Computed values

When the gas-phase proton-transfer reaction B(CH₃)(NH₂)₂ + NH₃ → B(NH₂)₃ + CH₄ is calculated with transition-state theory with Eckart tunneling on ωB97M-V//ωB97X-D3(BJ) (remark: this method missed its lab check on rates), the log₁₀ reaction probability per collision (100 °C, high-pressure limit) is -31.9, the log₁₀ reaction probability per collision (200 °C, high-pressure limit) is -26.3, the log₁₀ reaction probability per collision (300 °C, high-pressure limit) is -22.4 and the log₁₀ reaction probability per collision (400 °C, high-pressure limit) is -19.6.
When Pd_Ga in CuAu-type InGaAs₂ (net spin 1 μB at charge 0 and 0 μB at charge -1) is calculated with HSE06, the configuration-coordinate difference ΔQ between the q = 0 and q = -1 equilibrium geometries is 4.12 amu^½ Å and the max. atomic displacement, 0/-1 is 0.25 Å.
We ran r²SCAN-D4//ωB97X-D3(BJ) on the gas-phase ligand exchange MnCp2 + AlCl3 → MnCpCl + AlCpCl2 (remark: not checked against measurements; a ground state's spin is unsure) and found that its molar reaction enthalpy Δ_rH at T = 298 K is -3.4 kJ/mol.
We ran LAK on r²SCAN geometries on a Zn atom (neighbours O at 1.95, 1.99, 2.01 and 2.01 Å; nearest metal In at 3.07 Å; 2.89 Å from the defect) at an O vacancy (charge +2; the missing O was bonded to 2 In and 1 Ga; nearest metals In at 1.4 Å, In at 2.5 Å, Zn at 2.9 Å, Ga at 3.0 Å and Zn at 3.3 Å) in amorphous In-Ga-Zn-O (In:Ga:Zn = 5:1:3) (remark: such values missed their lab check; a learned potential made the glass; includes a lasting rearrangement of the glass) and found that its C_Q(⁶⁷Zn) is -13.5 MHz and its η_Q is 0.65.
When a surface Si atom (bonded to 2 Si and Ge, and to N of the adsorbate; 0.6 Å below the adsorbate-free surface's top heavy atom) beside intact adsorbed Hf(NMe2)4 on bare Si0.5Ge0.5(100), with buckled dimers (p(2×2)) (coverage 0.82 per nm²) is calculated with HSE06 ΔSCF on r²SCAN+rVV10 geometries (remark: its lab check passed, but had no case like this; one random arrangement of the alloy; a bond of the surface opens), the Si 2p3/2 binding energy (referenced to the vacuum level of the adsorbate-free surface, calibrated to one measured line) is 104.72 eV and the Si 2p3/2 BE shift from the substrate signal is 0.50 eV.
When wurtzite Al₀.₆₇Sc₀.₃₃N with 8.33% Zn and 8.33% Hf on the cation sublattice (stress-free, one quasi-random Al24Sc16Hf4Zn4N48 cell, lowest unconstrained path found for polarization reversal in 48 formula units) is calculated with HSE06 on r²SCAN+rVV10 geometries (remark: not checked against measurements), the ferroelectric switching barrier is 37.2 meV per formula unit.
When the sublimation Zn2(S2CNEt2)2(Et)2(s) → Zn2(S2CNEt2)2(Et)2(g) (molecular crystal, space group P21/c, 2 formula units per primitive cell) is calculated with rev-vdW-DF2 (remark: this method missed its lab check on differences between like compounds), the zero-point energy change on sublimation is -1.7 kJ/mol.
When the aqueous reaction in which the ClO⁻ anion oxidizes the silicon–germanium bond of the SiGe model cluster SiH₃-GeH₃ (3 further explicit waters, etchant at 1 mol/L, an alternative to the lowest path found, multistep oxidation) is calculated with DLPNO-CCSD(T)/CBS//B3LYP-D4 plus ωB97M-V/SMD solvation (remark: this method missed its lab check; the vibrations don't confirm a saddle; only the oxidant's O transfer was searched, and its Cl transfer may be much faster; ωB97M-V's barriers for Ge and SiGe are far above those from measured etch rates), the ΔG‡(25 °C, largest rise from reactants or any earlier minimum) is 60.9 kJ/mol.
We ran r²SCAN+rVV10 on the band of the Ge-O stretch of OH bonded to Ge (one mode per cell) at the reacting site before the step Ge-O-H* + Hf(NMe2)4 → Ge-O-Hf(NMe2)3* + HNMe2 (earlier: GeCl4 binds at O-H and loses Cl as HCl, then H2O replaces the grafted group's Cl with OH, releasing HCl (three times)) on α-cristobalite SiO₂(101) surface with 4.9 single silanol groups per nm² (1.6 nm² cell) (remark: such values missed their lab check in r2SCAN+rVV10) and found that its harmonic frequency is 732 cm^-1 and its harmonic frequency ω of the deuterated analog (D for H) is 719 cm^-1.
We ran HSE06 on r²SCAN geometries on germanium-doped cubic BN (space group F-43m), 6.25% B-site substitution, 5.3×10²¹ cm⁻³ (periodic array of neutral dopants, at the undoped r2SCAN lattice, no spin-orbit coupling) (remark: not checked against measurements) and found that its change in VBM energy due to doping, with the host atom cores as reference is -0.152 eV, its retained spectral weight at the valence band maximum (VBM) is 96 %, its Ge-projected weight of the valence-band edge is 1.9 %, its E_C(doped) − E_C(undoped) with the host cores aligned is -0.584 eV, its remaining spectral weight at the bottom of the conduction band is 97 % and its proportion of the CBM wavefunction residing on Ge is 16 %.
We ran optB86b-vdW on r²SCAN geometries on Pdᵢ migration in IrO₂ (iridium oxide) [P4₂/mnm, No. 136] (remark: not checked against measurements) and found that its migration barrier E_m (∥ [001]) is 0.12 eV, its barrier to long-range 3D migration is 1.95 eV and its formation energy of the highest transition state for Pd migration, referenced to bulk Pd is 5.34 eV.
When the Zr_Al–Hf_Al pair in sapphire (aluminum oxide) (charge 0, atom: Hf with 6 O at 2.06 to 2.15 Å and 1 Zr at 2.60 Å, part of the defect) is calculated with r2SCAN, the net Bader charge on Hf in the ground state is 2.13 e.
When an O vacancy with added 2 H (charge +2; 6.8 Å into the amorphous InGaZnO4 from the interface; nearest its centre are H at 0.5 Å, In at 1.8 Å and H at 1.9 Å) in a stack of amorphous Al₂O₃/amorphous InGaZnO₄ heterostructure is calculated with PBEsol on HSE06 geometries (remark: atoms' shifts narrowly missed their lab check; one small model of the interface; includes a wider rearrangement of the stack; atoms move off their sites), the change in initial-state O 1s binding energy caused by the defect at one atom 2.8 Å from its centre is 0.61 eV, the defect-induced initial-state O 1s binding-energy shift for one atom 3.1 Å from the defect center (lower-valued of 2 site types at that distance) is 0.07 eV, the defect-induced O 1s BE shift without final-state effects (one atom 3.1 Å from the defect center, higher signed value of the 2 site types there) is 1.09 eV, the change in initial-state O 1s binding energy caused by the defect at one atom 3.2 Å from its centre is 0.47 eV, the change in initial-state O 1s binding energy caused by the defect at one atom 3.5 Å from its centre is -0.12 eV and the change in initial-state Zn 2p binding energy caused by the defect at one atom 3.6 Å from its centre is 0.85 eV.
When tetragonal (P42/nmc) Hf₀.₅Zr₀.₅O₂:Er with Er at a cation-site fraction of 6.25% and compensating V_O at an O-site fraction of 1.56% (clamped to the polar phase's (001) plane at -2% biaxial strain, in its own lowest orientation, one quasi-random Hf15Zr15Er2O63 cell) is calculated with r2SCAN (remark: not checked against measurements; 4f levels left out), the calculated band gap (counting any defect levels) is 4.57 eV.
When manganese diffusing by the vacancy mechanism in Mo₃Al [Pm3̄n, No. 223] (on Mo's site, paired with a vacancy of Mo) is calculated with r2SCAN (remark: this method missed its lab check; an upper bound), the activation energy for diffusion with a frozen-in vacancy concentration is 2.96 eV.
When the reaction H(g) + CH3* → CH2* + H2(g) (abstraction by a radical) at a surface Si atom on otherwise H-covered cubic SiC(001)-2×1 (3C polytype) (a neighbouring Si bears H, 1.52 nm² cell) is calculated with rev-vdW-DF2//r²SCAN+rVV10 (remark: r2SCAN+rVV10 missed its lab check on barriers; a lower path may exist; the surface has already gained unpaired spins), the activation energy from the adsorbed state is 0.79 eV.
We ran harmonic transition-state theory on optB88-vdW//rev-vdW-DF2 on the reaction NiCp(NO)* → Ni(cyclo[CCHCHCHCH])(NO)* + H* on Al-terminated NiAl(100) (remark: the same calculation in rev-vdW-DF2 missed its lab check on barriers; it probably has a faster way to split) and found that its log10 γ at 300 °C, γ = reaction probability per gas-surface collision is 0.0.
We ran LAK on r²SCAN geometries on a Zn atom (bonded to 4 O; 2.43 Å from the defect) at interstitial H (charge -1; as a hydroxyl; nearest metals Zn at 2.3 Å, Zn at 2.4 Å, Zn at 2.4 Å, In at 2.7 Å and Zn at 2.8 Å) in amorphous In-Zn oxide (In:Zn = 1:3) (remark: such values missed their lab check; a learned potential made the glass; it may ionize in a larger cell; metals trap two of the electrons, and in HSE06 such forms are almost never as stable as charge +1; includes a lasting rearrangement of the glass) and found that its C_Q(⁶⁷Zn) is -16.1 MHz.
When the etch reaction ScF3(s) + Htfac(g) → ScF2(tfac)(g) + HF(g) (tfac = trifluoroacetylacetonate) of bulk solid ScF₃ [Pm-3m] is calculated with HSE06-D3(BJ)//r²SCAN+rVV10 (remark: only r2SCAN+rVV10 has a lab check's verdict), the energy change of the overall reaction per etched atom is 2.85 eV.
When a Zn atom (bonded to 4 O; 3.03 Å from the defect) at interstitial H (charge +1; as a hydroxyl; nearest metals In at 2.5 Å, In at 2.6 Å, Ga at 2.6 Å, Zn at 2.7 Å and In at 2.7 Å) in amorphous In-Ga-Zn-O (In:Ga:Zn = 2:1:3) is calculated with HSE06 on r²SCAN geometries (remark: such values missed their lab check; a learned potential made the glass), the C_Q(⁶⁷Zn) is 20.2 MHz.
When a Zn atom (bonded to 3 O and 1 H; to 4 O without the defect; 1.82 Å from the defect) at an O vacancy holding two H (charge 0; as two H on metals; the missing O was bonded to 1 Ga and 2 Zn; nearest metals Ga at 1.8 Å, Zn at 2.0 Å, Zn at 2.1 Å, Zn at 2.8 Å and Zn at 3.7 Å) in non-crystalline Ga-Zn oxide of metal composition Ga:Zn = 1:1 is calculated with r2SCAN (remark: such values missed their lab check; a learned potential made the glass), the C_Q(⁶⁷Zn) is -22.8 MHz and the η_Q is 0.47.
We ran r²SCAN-D4//ωB97X-D3(BJ) on the gas-phase ion-pair formation e⁻ + Mg(EtCp)(OH) → Mg(OH)⁺ + EtCp⁻ + e⁻ (remark: not checked against measurements) and found that its minimum energy thermochemically required for the reaction at 0 K is 9.16 eV.
We ran ωB97M-V with measured sublimation enthalpies on the reaction Rh(Me-amd)(CO)2(g) + O2(g) → Rh(s) + CH3NC(CH3)NCH2(g) + 2 CO2(g) + 1/2 H2(g) (Me-amd: N,N'-dimethylacetamidinate) (remark: this method missed its lab check) and found that its Δ_rH(298 K) is -4.63 eV.
When the P_N–Mn_Ga pair in wurtzite gallium nitride [P6₃mc, No. 186] (charge +2, spin 1, about C3v symmetry, nucleus: Ga with 4 N at 1.93 to 1.95 Å, 5.77 Å from the atom with the most spin, mean of 6 alike) is calculated with HSE06, the ⁶⁹Ga quadrupole coupling constant is -5.99 MHz, the quadrupolar asymmetry parameter η_Q is 0.33 and the net unpaired spin inside the atomic Voronoi polyhedron is 0.001 electrons.